First-principles data

[PBEsol] cubic AgBr6I [Fm-3m]: volume = 38.6 Å³ per atom